We ran r2SCAN-D4//ωB97X-D3(BJ) on Lu⁺ production in the gas phase through e⁻ + LuI → Lu⁺ + I + 2e⁻ (remark: not checked against measurements; includes a large, rough spin-orbit shift) and found that its thermochemical threshold energy at 0 K is 9.72 eV.
We ran r2SCAN+rVV10 on aniline adsorbed on TiN(111), with a full layer of NH in the places of the next N (adsorbed without dissociation, 1.08/nm²) (remark: not checked against measurements; an idealized termination) and found that its adsorption energy (negative if bound) is -0.60 eV.
When gaseous Sn(OH)(OiPr)⁺ (doublet, cation of: hydroxo(isopropoxo)tin) is calculated with ωB97X-D3(BJ), the Hirshfeld charge on the Sn atom is 0.78 e, the Hirshfeld charge on the hydroxo ligand is -0.17 e, the Hirshfeld charge on the isopropoxo ligand is 0.39 e, the Hirshfeld spin population on the Sn atom is 0.01, the Hirshfeld spin population on the hydroxo ligand is 0.01 and the Hirshfeld spin population on the isopropoxo ligand is 0.98.
We ran PBE0-D3(BJ)//ωB97X-D3(BJ) on the fragmentation of an isolated HfF₂(OH)₂ molecule into HfF₂(OH)⁻ and OH upon electron attachment (remark: not checked against measurements) and found that its thermochemical threshold energy at 0 K is 4.70 eV.
When substitutional V on the Ge site at the (111) intrinsic stacking fault in cubic Ge (space group Fd-3m) (net charge +1 e) is calculated with PBEsol on rescaled r2SCAN geometries (VASP) (remark: not checked against measurements; the charge may not stay on the guest), the segregation energy (on the site nearest the fault plane, negative if bound) is -0.029 eV and the segregation energy (on the lowest site near the fault, negative if bound) is -0.037 eV.
When oxygen vacancy near the a-SiO₂/a-InGaZnO₄ interface (0.7 Å from interface 2 in a-InGaZnO₄, coordinated by 1 In, 1 Si and 1 Zn) is calculated with DFT-HSE06 (remark: one site in one model; one charge is only metastable; the glass itself may hold the carrier; a lower structure may be missing; this method missed its lab check), the vertical level above valence band of amorphous InGaZnO4 (charge +1 to +2) is 2.04 eV, the relaxation energy after the vertical transition (charge +1 to +2) is 1.42 eV and the mass-weighted displacement ΔQ between the charge states (+2/+1) is 5.6 amu^½ Å.
When the band of the antisymmetric Hf-N stretch of N bonded to two C and Hf (mixed with the rock of CH3 bonded to N; 2 modes per cell) at the reacting site after the step Si-H* + Hf(NMe2)4 → Si-Hf(NMe2)3* + HNMe2 on H-terminated Si₀.₅Ge₀.₅(100)-(2×1) (one H per dimer atom) (simulation cell of 1.2 nm²) is calculated with DFT-PBEsol (remark: one random arrangement of the alloy; the product may have lower forms), the harmonic wavenumber (intensity-weighted mean) is 529 cm-1.
When F-covered Si(100) at 6.8 F atoms/nm², starting from the clean p(2×2) buckled-dimer surface (cell area 1.18 nm²) is calculated with r2SCAN+rVV10, the number of broken back bonds in the cell is 0.0.
When the gas-phase ion-pair formation e⁻ + BCl2(NEtMe) → BCl(NEtMe)⁺ + Cl⁻ + e⁻ is calculated with B2GP-PLYP-D3(BJ)//ωB97X-D3(BJ) (remark: not checked against measurements), the thermochemical threshold energy at 0 K is 7.78 eV.
We ran DFT (LDA) on Ba-substituted perovskite SrTiO₃ (1 Ba on Sr sites per 4 formula units) ((110) film at -2% biaxial strain, space group Pmm2, pseudocubic axes a ≤ b, single domain at 0 K and fixed strain) (remark: the same calculation in r2SCAN+rVV10 missed its lab check; functionals disagree over twofold along one direction; functionals disagree on how polar it is; for one orientation of the dopants; the cell is polar, so this may be a frozen ferroelectric's response; omits the quantum motion that keeps real SrTiO3 non-polar) and found that its mean static permittivity is 331, its static permittivity normal to the film is 419, its static permittivity along a is 441, its static permittivity along b is 441 and its static permittivity along c is 109.
When the reaction O(surface) + 2 HF(g) → 2 F(surface) + H2O(g) on (101)-oriented α-cristobalite SiO₂ whose surface, originally holding 4.9 F/nm², has lost 3.7 O/nm² and gained 2 F for every O lost (cell area 1.63 nm²) is calculated with HSE06//r2SCAN+rVV10 (remark: not checked against measurements), the mean reaction energy (from zero up to this coverage) is -0.67 eV and the mean reaction energy (from 2.5 per nm² up to this coverage) is -0.53 eV.
We ran optB86b-vdW on an antiparallel bilayer of ZrS2 on GaSe midway between AbbA BaC and AbbA CbA stacking (stacking listed bottom to top, anions in uppercase, layers strained to a common in-plane lattice constant) (remark: not checked against measurements; sensitive to the choice of valence shells) and found that its energy relative to AbbA BaC stacking is 5.84 meV per unit cell and its interlayer spacing between the facing atomic planes is 3.189 Å.
When a Zn atom (neighbours O at 1.89, 1.90, 2.12 and 2.19 Å; nearest metal Ga at 2.87 Å; 3.87 Å from the defect) at an O vacancy (charge +1; the missing O was bonded to 2 Ga and 1 Zn; nearest metals Ga at 1.9 Å, Ga at 1.9 Å, Zn at 2.8 Å, Ga at 3.2 Å and Ga at 3.3 Å) in amorphous In-Ga-Zn-O (In:Ga:Zn = 1:3:2) is calculated with LAK on r2SCAN geometries (remark: not checked against measurements; a learned potential made the glass; the isotropic part lacks core polarization; this form is never the stable one in HSE06), the isotropic ⁶⁷Zn hyperfine coupling is -5.6 MHz, the principal ⁶⁷Zn hyperfine value (smallest in size) is -5.4 MHz, the principal ⁶⁷Zn hyperfine value (middle in size) is -5.6 MHz and the principal ⁶⁷Zn hyperfine value (largest in size) is -5.9 MHz.
We ran r2SCAN+rVV10//rev-vdW-DF2 on the reaction Rh(C2H4)F5* → RhF5* + C2H4* on Rh(111) (remark: this method puts whole depositions too far uphill; the slab's lower magnetic state isn't used) and found that its reaction energy (each species adsorbed separately) is -0.69 eV.
We ran r2SCAN on HSE06 geometries on Au on Hf's site in monoclinic HfO2 (space group P21/c) (charge 0, spin 1/2, about C1 symmetry, nucleus: O with 3 Hf at 2.06 to 2.16 Å and 1 O at 2.36 Å, 2.36 Å from the atom with the most spin) (remark: this charge is never the stable one) and found that its quadrupole coupling eQVzz/h of ¹⁷O is -2.79 MHz and its net spin on the atom (in its Voronoi cell) is 0.201 electrons.
We ran DFT-r2SCAN on Si on Ta's site in Ta (space group Im-3m) (remark: the same calculation in PBEsol missed its lab check) and found that its relaxation volume is -5.0 Å³, its slope of the formation energy with tensile biaxial strain in the (110) plane is 60 meV/% and its slope of the formation energy with tensile strain under uniaxial stress along [100] is 16 meV/%.